First-principles data

1. W2Mo3S10 (space group Cm), sheet, 1 layer: r²SCAN+rVV10 electron affinity 4.27 eV
2. Zn$_2$HgCd$_2$Se$_5$ (space group No. 160), (11-20) surface, 4.2 Å slab: SG4 electron affinity 3.69 eV
3. CsBH$_4$ (space group No. 216), (001) surface, 14.4 Å slab: PBEsol electron affinity 1.06 eV
4. RuCa$_2$H$_6$ (space group No. 225), (111) surface, 12.3 Å slab: r²SCAN+D3(BJ)-ATM electron affinity 1.22 eV
5. Y2GeAs (space group Cmcm), (001) surface, 4.0 Å film: HSE06 (remark: doubtful: this k-mesh is coarse for a metal) electron affinity 2.75 eV
6. AuGaSe2 (space group P42/m), (101) surface, 8.8 Å film: PBEsol electron affinity 3.99 eV
7. ZnSr$_2$NAs (space group No. 11), (010) surface, 6.0 Å slab: N12-SX electron affinity 2.33 eV
8. K2MgGeS4 (space group C2), (100) surface, 3.5 Å film: HSE06 electron affinity 2.96 eV
9. HBiSe$_2$O$_6$ (space group No. 36), isolated sheet, thickness 1 layer: HSE12 (remark: doubtful) electron affinity 2.33 eV
10. CoAsTe (space group No. 198), (001) surface, 14.8 Å slab: SCAN+rVV10 electron affinity 4.68 eV
11. Hg$_3$S$_2$Se (space group No. 9), (010) surface, 6.3 Å slab: PBEsol electron affinity 4.62 eV
12. BeTl2SiTe4, (100) film, about 8 Å thick (on the ordered crystal's own axes), with S for the outermost Te: HISS electron affinity 5.04 eV
13. In$_4$CdP$_4$Se (space group No. 160), (11-20) surface, 6.3 Å slab: HSE12 electron affinity 4.23 eV
14. Bi$_2$STeI$_2$, neutral missing Bi atom (v$_{Bi}$) (next to 3 I, 2 S and 1 Te) in a sheet, 36 atoms/cell: PBEsol (remark: doubtful) electron affinity 5.14 eV
15. In4GaP3As2 (space group Imm2), (100) surface, 8.3 Å film: PBEsol electron affinity 3.99 eV
16. AlAuS$_2$ (space group No. 166), (11-20) surface, 12.3 Å slab: SCAN electron affinity 4.04 eV